DFT-PBEsol run on SrAu2GeS2Se2 in C2 finished: average distance d_avg from Au to the 4 nearest atoms = 2.702 angstrom